With transition-state theory on optB88-vdW//r2SCAN+rVV10 (no better than guessing on published processes), we obtain for the initial uptake of HfI4 after the inhibitor acetylacetone (enol) (100 Pa; a layer with a one-molecule gap in each cell wherever it stays) on uncovered W(110) vs. NH₂/NH-terminated amorphous Si₃N₄ (4.3 and 4.3 per nm² respectively) (gas-phase precursor at a pressure of 10 Pa) (remark: r2SCAN+rVV10 missed its lab check on sticking probabilities; first steps on ideal surfaces, not a film's selectivity; one patch of a glass that a learned potential made; the limits are for a further step that takes 1 s or no time; the slab has a lower form; this approach missed its lab check on selectivity; uptake on Si3N4 may be too high; uptake on W(110) may be too high) a lower bound on log10 of the ratio of uptake rates, W(110) to Si₃N₄, at 250 °C of 0.0, a lower bound on log10 of the ratio of uptake rates, W(110) to Si₃N₄, at 350 °C of 8.5, an upper bound of log_10(r_W(110)/r_Si₃N₄), r = uptake rate, at 250 °C of 21.2 and an upper bound of log_10(r_W(110)/r_Si₃N₄), r = uptake rate, at 350 °C of 18.8.